DFT results

We ran r2SCAN+rVV10 on the reaction Si-CH3 + H2S → Si-SH + CH4 of one molecule with one Si-CH3 bond in organosilicate glass (SiCOH) with two methyl groups to three Si (modelled as Si27C18O45H54) (at one 1.84 Å bond picked for a low product, with the attacked Si bonded to 3 O and 1 C, and the leaving C to 3 H and 1 Si at angles of 110°, 111° and 111° to the bond, before the molecule comes) (remark: the glass is a bond-switching model) and found that its Bader charge of the attacked Si is 3.16 e and its Bader charge of the leaving C is -0.77 e.
We ran ωB97M-V without VV10//ωB97X-D3(BJ) on gaseous ZnFBr (name: bromofluorozinc) and found that its dipole moment is 0.95 D.
When the gas-phase reaction Al(EtCp)Cl2 → Al(CH3)Cl2 + cyclo[C(CH2)CHCHCHCH] is calculated with PBE0-D3(BJ) (remark: the same calculation in ωB97M-V missed its lab check on main-group barriers; a bond opens before this saddle, over an unknown barrier), the activation enthalpy at 298 K (one step) is 207.3 kJ/mol and the activation entropy at 298 K and 1 bar (one step) is -3 J/(mol K).
When polar o-Hf$_{0.5}$Zr$_{0.5}$O$_{2}$ with 3.12% of the cations replaced by Zn and 1.56% of the O sites left vacant as compensation ((001) film, +2% epitaxial strain, one Zr$_{16}$Hf$_{15}$ZnO$_{63}$ SQS supercell) is calculated with r2SCAN (remark: not checked against measurements), the mean static permittivity (at fixed strain) is 26.3, the static permittivity normal to the film (at fixed strain) is 27.7, the mean optical permittivity is 4.81, the static permittivity along the long axis a (at fixed strain) is 21.2, the static permittivity along b (at fixed strain) is 30.0 and the static permittivity along the polar axis c (at fixed strain) is 27.7.
When an O atom (neighbours Zn at 1.98 Å (which has 4 O), In at 2.05 Å (4 O), In at 2.11 Å (5 O); 2.74 Å from the defect) at an O vacancy (charge +1; the missing O was bonded to 1 In and 2 Ga; nearest metals Ga at 1.7 Å, In at 1.8 Å, Ga at 2.5 Å, Zn at 3.4 Å and In at 3.4 Å) in reduced-density amorphous InGaZnO$_{4}$ (ρ = 5.53 g cm⁻³) is calculated with HSE06 on r2SCAN geometries (remark: a learned potential made the glass; this form is never the stable one in HSE06), the net s spin on the atom (in its PAW sphere) is 0.006 electrons and the net p spin on the atom (in its PAW sphere) is 0.088 electrons.
When the point defect Sc$_{Hf}$ in monoclinic HfO$_{2}$ (μ$_{i}$ = μ$_{i}$(pure element) for every species) is calculated with HSE06 (remark: a hybrid suits this metal reservoir poorly; not checked against measurements), the formation energy with Fermi level in mid gap is 0.78 eV, the most stable charge with Fermi level in mid gap is -1 e, the formation energy with Fermi level at valence band top (charge +2) is 1.54 eV, the formation energy with Fermi level at valence band top (charge +1) is 1.82 eV and the formation energy with Fermi level at valence band top (charge -1) is 3.62 eV.
When a cluster of 6 Al atoms on a 4H-SiC(0001) surface whose top-layer Si atoms are each terminated by a single H (lowest-energy geometry found, no chemical reaction with the support) is calculated with HSE06+D3(BJ)//r2SCAN+rVV10 (remark: the same calculation in r2SCAN+rVV10 missed its lab check; a larger cell may hold a lower, longer shape), the binding energy per atom against isolated adatoms (positive if bound) is 1.59 eV, the binding energy per atom against free atoms (positive if bound) is 2.13 eV and the energy to split into adsorbed clusters of 4 and 2 atoms is 2.90 eV.
When gaseous NbO2⁻ (singlet, anion of: niobium dioxide) is calculated with ωB97M-V//ωB97X-D3(BJ) (remark: spin-contaminated), the electronic energy of the triplet relative to the singlet is 0.23 eV.